Computed values

- ZrRhAs [Pnma]: HSE06 theoretical electronic band gap 0.00 eV
- CaBiTaO6 [P-31c]: HSE06 theoretical electronic band gap 3.17 eV
- Fe2GeI8 [C2/m]: HSE06 theoretical electronic band gap 1.70 eV
- K2BiInBr6 [R3]: HSE06 theoretical electronic band gap 2.21 eV
- Lu2RuRh [Fm-3m]: r2SCAN theoretical electronic band gap 0.00 eV
- NiPdTe [Pnma]: HSE06 theoretical electronic band gap 0.00 eV
- C11H12ClNO4 [P-1]: HSE06 theoretical electronic band gap 3.20 eV
- Fe(BC4N4)2·2H2O [I-42d]: HSE06 theoretical electronic band gap 3.51 eV
- CmP3O9 [C222_1]: HSE06 theoretical electronic band gap 7.23 eV
- La4N2Te3 [C2/m]: HSE06 theoretical electronic band gap 1.39 eV
- Dy2Mn12P7 [P-6]: r2SCAN (remark: 4f levels left out) theoretical electronic band gap 0.00 eV
- Ca2(OH)2IBr [Cm]: r2SCAN theoretical electronic band gap 4.44 eV
- pyrochlore indium digermanate: HSE06 theoretical electronic band gap 3.09 eV; vs experiment: In2Ge2O7 (C2/m): band gap = 4.43 eV
- Pb2CeCrO6 [P2_1/c]: HSE06 theoretical electronic band gap 1.18 eV
- C35H33NO4S [P1]: HSE06 theoretical electronic band gap 3.89 eV
- In4Se3S2 [C2/m]: HSE06 theoretical electronic band gap 0.00 eV
- CaMgSe2 [P4/mmm]: HSE06 theoretical electronic band gap 2.15 eV
- Y6CN2S3 [C2/m]: HSE06 theoretical electronic band gap 0.00 eV
- BaSr2WN4 [Pbca]: HSE06 theoretical electronic band gap 3.38 eV
- AuHfN [R-3m]: HSE06 theoretical electronic band gap 0.10 eV
- RbCuTiS3 [P2_1/m]: HSE06 theoretical electronic band gap 0.96 eV
- Ag2Bi2PdO6 [C2/m]: HSE06 theoretical electronic band gap 1.38 eV
- Sc4InN3 [P6_3/mmc]: HSE06 theoretical electronic band gap 0.00 eV
- NaBaPS4 [P2_1/m]: HSE06 theoretical electronic band gap 3.39 eV
- K2TaCl4F2 [C2/m]: HSE06 theoretical electronic band gap 2.49 eV
- TlUCl6 [C2/m]: HSE06 theoretical electronic band gap 3.60 eV
- Li5ScCl8 [Cmmm]: r2SCAN theoretical electronic band gap 4.40 eV
- danburite (CaSi2B2O8): HSE06 theoretical electronic band gap 7.68 eV
- AmZnPO [R-3m]: r2SCAN theoretical electronic band gap 0.00 eV
- Ag2InF5 [Cmcm]: HSE06 theoretical electronic band gap 3.00 eV
- SnS [Fddd]: r2SCAN+rVV10 theoretical electronic band gap 0.27 eV; vs experiment: SnS (Pnma): band gap = 1.08 eV (300 K, optical absorption)
- Sc3PdCu2In3 [P-62m]: r2SCAN theoretical electronic band gap 0.00 eV